Simulation summary

GaAlFe4O8 (F-43m) by PET-OMat-S (machine-learned potential) -> volume 11 Å³/atom
(11-20) RbAsF6 surface (R-3), 11.4 Å thick film by LAK -> calculated band gap 6.6 eV
Na3Cl2I (P-3m1), neutral hydrogen interstitial, biaxially strained by +2.4% in the (0001) plane (ordered-cell indices), supercell of 24 atoms by PBE0@PBE -> calculated widest gap near the Fermi level 3.159 eV, calculated gap between filled and empty levels 3.159 eV, net spin moment of the cell 1 μB, largest spin moment on one atom 0.179 μB
chalcopyrite-type ZnGeP2 by SevenNet-0 (machine-learned potential) -> highest zone-centre vibration of the computed cell 306.7 cm⁻¹